Crystal  Symmetry  Case  Functional  Energy of substitution [eV]
In₃Fe₂Hf₃  P31m  cadmium substitutional on indium, 1 in 9  DFT-PBEsol  0.35